First-principles data

Formula; Symmetry; Case; Functional; Result
Na2NiSi11; P42/mmc; no spin; DFT-HSE06; computed band gap 0.00 eV
AlCo3Cu5GaO10; R3m; -; r2SCAN+U with the gap of HSE06, with independent particles; "film's extinction coefficient k at 248 nm 1.57; film's refractive index n at 248 nm 2.71"